Calculations on the reaction SiC3H9* + Cl* → SiC2H6Cl* + CH3* at a full inhibitor layer of chlorotrimethylsilane (bound by SiMe3Cl → SiC3H9* + Cl*; 2.2 per nm²) on clean TiN(100) (1.78 nm² cell) with r2SCAN+rVV10 yield an atoms-in-molecules (AIM) charge of the reacting Ti atom at the transition state of 1.83 e, an atoms-in-molecules (AIM) charge of the reacting Si atom at the transition state of 1.59 e and an atoms-in-molecules (AIM) charge of the reacting C atom at the transition state of -0.49 e.